Computed values

Formula & Space group & Case & measured & Method & Remark & Result \\
\hline
La2Ir2Zn3 & C2/m & - & - & r²SCAN & - & V$_{zz}$ at the Ir nucleus 36.5 ×10²¹ V/m²; η$_Q$(Ir) 0.66 \\
Al$_6$Zn$_2$Co & P$\bar{6}$2m & - & - & r²SCAN & - & A^U 0.67 \\
Zn$_2$Au$_4$Ce & I4/mmm & - & - & r²SCAN & - & V$_{zz}$ at the Au nucleus 13.7 ×10²¹ V/m²; η$_Q$(Au) 0.56; absolute value of the nuclear quadrupole coupling constant of gold 181 MHz; maximum gold nuclear quadrupole resonance (NQR) frequency 94.8 MHz \\
V$_2$FeO$_4$ & Fd$\bar{3}$m & - & a = 8.439 Å (spinel) & r²SCAN0 & - & lattice parameter a 8.438 Å \\
Ga$_2$Au$_2$ScLa & P$\bar{3}$m1 & gold-197 Mössbauer spectra & - & r²SCAN & - & ΔE$_Q$(Au) 2.37 mm/s; V$_{zz}$ at the Au nucleus 22.3 ×10²¹ V/m²; η$_Q$(Au) 0.00 \\
HfSiO4 & I41/amd & Al on Si's site next to La on Hf's site & - & HSE06 & Al_Si–La_Hf can rearrange into a lower defect & pairing energy for Al$_{Si}^{×}$ + La$_{Hf}^{×}$ -> (Al$_{Si}$–La$_{Hf}$)$^{×}$ (energy cost of separating the pair) 0.22 eV \\
ZnSrOSe & P6$_3$mc & holes & - & HSE06 + spin-orbit coupling & - & Seebeck coefficient S at T = 300 K and doping concentration 1e+18 cm⁻³ 443 μV K⁻¹; Seebeck coefficient S at T = 300 K and doping concentration 1e+19 cm⁻³ 252 μV K⁻¹; Seebeck coefficient S at T = 300 K and doping concentration 1e+20 cm⁻³ 105 μV K⁻¹; Seebeck coefficient S at T = 300 K and doping concentration 1e+21 cm⁻³ 45 μV K⁻¹ \\
Cmcm Sr2Ta2O7(010) on I4/mmm Bi2O2Se(103) & - & - & - & r²SCAN+rVV10 with HSE06 band edges & - & band offset CBM(Sr$_2$Ta$_2$O$_7$) − CBM(Bi$_2$O$_2$Se) 1.05 eV \\
ordered ZrI$_{2.5}$Cl$_{0.5}$ & Amm2 & - & - & r²SCAN+rVV10 shifted to the HSE06 gap & - & absorption coefficient at 589 nm from direct transitions 18 per μm \\
Ir$_2$RhFe$_5$ & I4/mmm & iridium-193 Mössbauer spectra & - & r²SCAN & - & ΔE$_Q$(Ir) -0.61 mm/s; V$_{zz}$ at the Ir nucleus -3.89 ×10²¹ V/m²; η$_Q$(Ir) 0.34 \\
ZnRhCoMn & F$\bar{4}$3m & - & - & r²SCAN + spin-orbit coupling & - & m$_{orb}$(Mn) for M ∥ [1 $\bar{1}$ 1] 0.017 Bohr magnetons; m$_{orb}$(Rh) for M ∥ [1 $\bar{1}$ 1] -0.011 Bohr magnetons; m$_{orb}$(Mn) for M ∥ [110] 0.019 Bohr magnetons \\
Na4HgSe3 & Cc & - & - & r²SCAN+rVV10 & - & V$_{zz}$ at the Hg nucleus 58.9 ×10²¹ V/m²; η$_Q$(Hg) 0.29; absolute value of the nuclear quadrupole coupling constant of mercury 551 MHz; maximum mercury nuclear quadrupole resonance (NQR) frequency 279 MHz \\
Pd2PtGe & P4/mmm & - & - & r²SCAN & - & V$_{zz}$ at the Ge nucleus 0.26 ×10²¹ V/m²; absolute value of the nuclear quadrupole coupling constant of germanium 1.22 MHz; maximum germanium nuclear quadrupole resonance (NQR) frequency 0.203 MHz \\
quadruple perovskite Fe$_4$Cu$_3$DyO$_{12}$ & Im$\bar{3}$ & at T = 300 K & - & r²SCAN+U & - & four-phonon share of heat-carrying phonon scattering in per cent 12; wave-like tunneling share of κ$_L$ in percent 19 \\
Ca3Ga5 & Cmcm & holes & - & HSE06 + spin-orbit coupling & - & Seebeck coefficient S at T = 300 K and doping concentration 1e+18 cm⁻³ 5 μV K⁻¹; Seebeck coefficient S at T = 300 K and doping concentration 1e+19 cm⁻³ 5 μV K⁻¹ \\
BaOs(PO4)2 & C2/m & 189Os Mössbauer spectrum & - & r²SCAN & - & nuclear quadrupole coupling constant of osmium -28.24 mm/s; V$_{zz}$ at the Os nucleus -39.7 ×10²¹ V/m²; η$_Q$(Os) 0.38 \\